Computed values

TiV₃In₂Ge₂ (space group P3m1, #156) by MVS -> DOS within ~0.2 eV of EF 0.811 states/eV per atom
PuGa₂ (space group P6/mmm, #191) by HISS -> DOS within ~0.2 eV of EF 0.394 states/eV per atom, spin polarization ratio near the Fermi energy -39.68 %, largest local magnetic moment (spin contribution) 4.954 μ_B
Y₆Al₂CN (space group P4/mmm, #123) by PBEsol -> DOS within ~0.2 eV of EF 0.313 states/eV per atom
GeSeTe, atomically thin sheet, at the lattice parameters of PtSeTe by r²SCAN (remark: doubtful: a control may not isolate what it is meant to, or may not be quite as described) -> DOS within ~0.2 eV of EF 0.653 states/eV per atom
PbSi₇C₂ (space group Cm, #8) by LDA -> DOS within ~0.2 eV of EF 0.068 states/eV per atom
CsNaHgBi (space group R3m, #160) by r²SCAN -> DOS within ~0.2 eV of EF 0.970 states/eV per atom, average band velocity magnitude at EF 2.152 10⁵ m/s
Mg2Cd2ZnTe5 (space group R3m) by SCAN -> DOS within ~0.2 eV of EF 0.311 states/eV per atom
NbWMoSe₆ (space group Cm, #8) by GFN1-xTB (tight binding) -> DOS within ~0.2 eV of EF 0.688 states/eV per atom
HfCr2C2 (space group R-3m) by PBEsol -> DOS within ~0.2 eV of EF 0.810 states/eV per atom
TiPt₈ (space group I4/mmm, #139), -2% uniaxial deformation along [110] by PBEsol -> DOS within ~0.2 eV of EF 0.907 states/eV per atom, strain energy 3.820 meV per atom, uniaxial stress σ (positive in tension) -4.022 GPa
Sc₄Ag₂MgAl (space group R3̄m, #166), +2.25% uniaxial deformation along [112̄0] by OFR2 -> DOS within ~0.2 eV of EF 0.909 states/eV per atom
Mn₂Pt₃ (space group I4/mmm, #139) by revTPSS (remark: not the ground state) -> DOS within ~0.2 eV of EF 0.578 states/eV per atom, spin polarization ratio near the Fermi energy 25.43 %, largest local magnetic moment (spin contribution) 3.803 μ_B
Sc₂ZrPd (space group P4/mmm, #123) by LDA -> DOS within ~0.2 eV of EF 1.091 states/eV per atom, average band velocity magnitude at EF 3.088 10⁵ m/s
Sc₄Ni₃In (space group R3̄m, #166), at the lattice parameters of Sc₄Pd₃In by HSE06 -> DOS within ~0.2 eV of EF 0.501 states/eV per atom, Voigt–Reuss–Hill shear modulus 22.49 GPa, Young's modulus (Voigt–Reuss–Hill average) 60.47 GPa, C11 95.18 GPa, C12 63.00 GPa, C13 39.07 GPa
PdAs2O6 (space group P-31m) by LAK -> DOS within ~0.2 eV of EF 0.451 states/eV per atom
HfNi₆Sb (space group P4/mmm, #123) by rSCAN -> DOS within ~0.2 eV of EF 0.460 states/eV per atom
Hf4AuCdC2 (space group P-6m2) by PBEsol -> DOS within ~0.2 eV of EF 0.543 states/eV per atom
Mg2Cu2PAs (space group P-6m2) by r²SCAN -> DOS within ~0.2 eV of EF 0.078 states/eV per atom
Au3Cd4 (space group I4/mmm), on the lattice of Au3Ag4 by r²SCAN -> DOS within ~0.2 eV of EF 0.241 states/eV per atom
Mn₂Co₃Ge (space group P3̄m1, #164), at 6 gigapascals by r²SCAN -> DOS within ~0.2 eV of EF 0.331 states/eV per atom, spin polarization ratio near the Fermi energy 85.92 %, Voigt–Reuss–Hill shear modulus 124.7 GPa, Young's modulus (Voigt–Reuss–Hill average) 318.7 GPa, C11 440.2 GPa, C12 157.0 GPa
CoGaGe (space group P4/nmm, #129) by LDA -> DOS within ~0.2 eV of EF 0.616 states/eV per atom, spin polarization ratio near the Fermi energy 6.02 %
Sc₂FeAl₄Sn₂ (space group I4/mmm, #139) by PBEsol -> DOS within ~0.2 eV of EF 0.336 states/eV per atom, Voigt–Reuss–Hill shear modulus 41.45 GPa, Young's modulus (Voigt–Reuss–Hill average) 107.8 GPa, C11 175.6 GPa, C12 48.14 GPa, C13 45.66 GPa
ZrIr₂Si (space group Cmcm, #63), (010) biaxial strain, ε = -0.75% by r²SCAN -> DOS within ~0.2 eV of EF 0.552 states/eV per atom, strain energy 2.595 meV per atom, avg. in-plane stress (+ = tension) -3.583 GPa
Ta3W2 (space group I4/mmm) by LDA (VWN) -> DOS within ~0.2 eV of EF 0.870 states/eV per atom
Zr₄N₅ (space group I4/m, #87) by r²SCAN -> DOS within ~0.2 eV of EF 0.190 states/eV per atom
Ti₃CoS₆ (space group R3̄, #148) by PBEsol -> DOS within ~0.2 eV of EF 0.477 states/eV per atom
K₂ZrTaC₆ (space group Fm3̄m, #225), at the lattice parameters of K₂ZrTaO₆ by PBEsol -> DOS within ~0.2 eV of EF 0.532 states/eV per atom
Ag₈Al (space group I4/mmm, #139), at the lattice parameters of Ag₈Pb by r²SCAN (remark: doubtful) -> DOS within ~0.2 eV of EF 0.317 states/eV per atom
PdTaF₆ (space group Fm3̄m, #225), at 4 gigapascals by PBEsol (remark: doubtful: the average over energy may be far from the value at the Fermi level itself, and can even change the other way) -> DOS within ~0.2 eV of EF 0.912 states/eV per atom
MgZr₂Mo (space group P4/mmm, #123), +1.5% uniaxial deformation along [001] by SOGGA11 (remark: doubtful: it relaxed to a cell whose proportions differ from the given one's by over 8%) -> DOS within ~0.2 eV of EF 1.047 states/eV per atom, average band velocity magnitude at EF 2.632 10⁵ m/s, strain energy 0.207 meV per atom, uniaxial stress σ (positive in tension) 0.247 GPa
Ge₇C (space group Pmm2, #25), (010) biaxial strain, ε = +3% by optB88-vdW -> DOS within ~0.2 eV of EF 0.085 states/eV per atom
Y₄SnTe₄ (space group C2/m, #12), (100) biaxial strain, ε = -0.75% by r²SCAN -> DOS within ~0.2 eV of EF 0.073 states/eV per atom, strain energy 0.937 meV per atom, avg. in-plane stress (+ = tension) -0.571 GPa